DFT results

When As2TeS6 (C2/m) is calculated with r2SCAN+D4, the bulk modulus is 38 GPa. When a Ta4ZnB(102) slab (P4/mcc) is calculated with GGA-PBEsol, the work function is 4.32 eV.